DFT results

1. CeO in Fm-3m, No. 225, -1.5% biaxial strain parallel to (111): PBE (remark: doubtful) density of states within about 0.2 eV of the Fermi level 2.484 states/eV per atom
2. TaTiSi4 in Amm2, No. 38, +0.75% biaxial strain parallel to (001): PBEsol density of states within about 0.2 eV of the Fermi level 0.432 states/eV per atom, energy relative to the unstrained cell 1.460 meV/atom, mean in-plane stress, positive in tension 2.302 GPa
3. WVO4 in Cmmm, +2.4% uniaxial strain along [100], other dimensions held: WC density of states within about 0.2 eV of the Fermi level 0.487 states/eV per atom, spin polarisation near the Fermi level 32.88 %, largest spin moment on one atom 1.501 μB, energy relative to the unstrained cell 11.34 meV/atom, uniaxial stress, positive in tension 14.16 GPa
4. Sn2MoS2Se4 in P-3m1, No. 164, under an applied pressure of 4.5 GPa: PBE (remark: doubtful) density of states within about 0.2 eV of the Fermi level 0.185 states/eV per atom
5. 211 MAX phase AlTi2C: LAK density of states within about 0.2 eV of the Fermi level 0.316 states/eV per atom
6. NbZrF6 in Fm-3m, No. 225, +1.5% biaxial strain parallel to (001): PBE density of states within about 0.2 eV of the Fermi level 1.115 states/eV per atom, energy relative to the unstrained cell 6.585 meV/atom, mean in-plane stress, positive in tension 3.611 GPa
7. Au: PBE density of states within about 0.2 eV of the Fermi level 0.286 states/eV per atom, mean Fermi velocity 13.59 10⁵ m/s, shear modulus (Hill average) 23.70 GPa, Young's modulus (Hill average) 67.32 GPa, elastic constant C11 155.8 GPa, elastic constant C12 133.8 GPa [experimental value: shear modulus = 28 GPa (hard), Young's modulus = 78 GPa (293 K), C11 = 186 GPa (fcc, single crystal, 298 K), C12 = 157 GPa (fcc, single crystal, 298 K)]
8. W3GeSi5 in Fmm2, No. 42: PBE (remark: doubtful) density of states within about 0.2 eV of the Fermi level 0.098 states/eV per atom